First-principles data

We ran BEEF-vdW on Mg1 Si1 Zn1 (F-43m) (remark: doubtful) and found that its energy of mixing from Mg2Si and Zn2Si in the Fm-3m structure is -12.53 meV/atom.